tolovkite (IrSbS) (P213) by MS2 -> hole effective mass mh* harmonically averaged over directions 0.469 m_e
Hg2SiTe4 (I-4), Cd_Hg (site 2 of 2), 1 in 10 by DFT-r2SCAN -> a-axis length 6.141 Å, unit-cell parameter c 12.27 Å, avg. dopant–NN distance (4 neighbors) 2.844 Å, ΔV_atom/V_atom 0.071 %
Ga2TeSe (P-1), Se_Ga⁰ (site 4 of 4), 32-atom cell by DFT (LDA) -> total spin moment ms of the cell 1 Bohr magnetons, maximum atom-resolved spin moment 0.531 Bohr magnetons
In2AlGaP2As2 (P2) by DFT-r2SCAN -> V/N 24.1 Å³ per atom
Mg2YPt9 (P4/mmm), Ca_Mg, 1 in 4 by PET-MAD-S 1.6 (machine-learned potential) -> substitution energy 0.04 eV
BeCN2 (I-42d), (110) surface, 13.6 Å film by DFT-r2SCAN -> surface formation energy 0.32 J m-2
LaGa4Al(110) surface (Cmcm), 8.6 Å film by r2SCAN+SOC -> computed band gap 0.00 eV
K3NaZn2Sn2 (Pm), H_i⁰, 32-atom cell, from the pure elements by DFT-PBEsol -> ΔEf 0.30 eV
tetragonal YOCl (P4/nmm), (100) surface, 9.7 Å film by optB88-vdW -> electron affinity (EA) 1.60 eV
HfZr3O8 (I-42m), Li_i⁰, 24-atom cell by mBJ -> total spin moment ms of the cell 1 Bohr magnetons, maximum atom-resolved spin moment 0.183 Bohr magnetons
Ta2Re5 (C2/m) by BEEF-vdW -> density of electronic states g(E) within roughly 0.4 eV on either side of the Fermi level 0.726 states/eV per atom
Y2Sb(100) surface (P4/nmm), 11.0 Å film by DFT-HSE06 -> density of electronic states g(E) within roughly 0.2 eV on either side of the Fermi level 0.860 states/eV per atom